DFT results

formula	system	method	remark	ZPE(gas) − ZPE(crystal) [kJ mol⁻¹]
solid Cu(C7H10)(C5F7O2) (C7H10 has SMILES C=C(C)C#CCC, C5F7O2 has SMILES O=C(C(F)=C([O-])C(F)(F)F)C(F)(F)F)	molecular crystal, SG P21/c, 4 f.u./primitive cell	rev-vdW-DF2	this method missed its lab check on differences between like compounds	-3.6
sublimation of HfCl₄	1D chain structure, P2/c, 2 f.u. per primitive cell	rev-vdW-DF2	this method missed its lab check on differences between like compounds	-2.9